DFT results

We ran rev-vdW-DF2 on a 2D sheet of MgZnI4 (P2/m, #10) (2-layer slab) and found that its ionization energy is 6.4 eV.

We ran PBEsol on a WTiO4(0 0 1) slab (P2_1/c, #14) (thickness t = 4.9 Å) and found that its ionization energy is 4.8 eV.

We ran r²SCAN on the (001) surface of rutile HfO2 (P42/mnm) (8.0 Å film) and found that its ionization energy is 5.4 eV.

When a 2D sheet of CrI3 is calculated with PBE, the ionization energy is 5.8 eV.

We ran PBE on a CsInI2(10-10) slab (P-3m1, #164) (thickness t = 9.0 Å) and found that its ionization energy is 5.2 eV.

We ran WC on a wurtzite GaAs(11-20) slab (thickness t = 8.0 Å) and found that its ionization energy is 5.2 eV. In the lab, GaAs (F-43m) shows an ionisation energy of 5.5 eV (sum of gap and electron affinity).

When a quartz-type GeO2(0001) slab (thickness t = 9.4 Å) is calculated with WC, the ionization energy is 8.1 eV.

We ran HSE06 on a Sc4InN5(0 1 0) slab (Immm, #71) (thickness t = 4.5 Å) and found that its ionization energy is 4.4 eV.

We ran PBE on the (11-20) surface of SnGe2SeTe2 (P3m1) (8.3 Å film) and found that its ionization energy is 4.6 eV.

When the (010) surface of Ta2O5 (Cmmm) (13.0 Å film) is calculated with r²SCAN, the ionization energy is 5.9 eV.

When an In2AlSb2As(0 1 0) slab (Imm2, #44) (thickness t = 6.6 Å) is calculated with r²SCAN, the ionization energy is 4.9 eV.

We ran HSE06 on a sheet of Al4P3N and found that its ionization energy is 5.7 eV.

We ran PBEsol on a ZrTiS4(0 1 0) slab (P2_1/m, #11) (thickness t = 3.7 Å) and found that its ionization energy is 6.4 eV.

We ran WC on a zinc-blende GaN(1 1 0) slab (F-43m, #216) (thickness t = 11.3 Å) and found that its ionization energy is 5.7 eV. When GaN (P63mc) is measured, the ionisation energy is 7.5 eV (p-type; sum of electron affinity and band gap).

When a K3GaP2(1 1 0) slab (C2/c, #15) (thickness t = 21.8 Å) is calculated with PBE, the ionization energy is 3.5 eV.

We ran HSE06 on an α-cristobalite SiO2(0 0 1) slab (thickness t = 5.3 Å) and found that its ionization energy is 9.2 eV. As measured, SiO2 (amorphous) has an ionisation energy of 9.4 eV.